First-principles data

When Zn3SiGe2C3S3 (P31m) is calculated with DFT (PBEsol), the calculated VBM–CBM gap is 1.36 eV.
We ran DFT (PBEsol) on a substitutional selenium impurity at the chlorine site (Se_Cl) (site 1 of 2) in triclinic CuGaCl₂I₂ (P1, triclinic) (1/12 substitution) and found that its ΔE_sub is 1.70 eV.
When Cu substituting for Pd (12-fold site) in Pd5InGe (P4/mmm) (1 in 20) is calculated with MACE-MPA-0 (machine-learned potential), the ΔE_sub is 0.51 eV.
When orthorhombic Nb₃Pd(010) (Cmmm, orthorhombic) (4.4 Å thin film) is calculated with hybrid DFT (HSE06), the electronic DOS in a window of about ±0.2 eV centered on the Fermi energy is 0.599 states/eV per atom.
We ran DFT (PBEsol) on orthorhombic Zn₃SSeTe (Imm2, orthorhombic) and found that its calculated largest spacing between adjacent energy levels near the Fermi level is 1.050 eV and its calculated energy gap between occupied and unoccupied states is 1.050 eV.
We ran r²SCAN+D3(BJ) on monoclinic Ag₂CdSiSeTe₃(010) (Cm, monoclinic) (8.8 Å thin film) and found that its calculated VBM–CBM gap is 1.23 eV.
We ran DFT (r2SCAN) on a neutral antimony antisite on the ruthenium site (Sb_Ru) in cubic HfRuSb (F4̄3m, cubic) (24-atom host supercell) and found that its electronic DOS in a window of about ±0.4 eV centered on the Fermi energy is 0.419 states/eV per atom.
We ran SOGGA on tetragonal Li₂SrGeS₄(100) (I4̄2m, tetragonal) (9.8 Å thin film) and found that its electron affinity χ is 3.98 eV.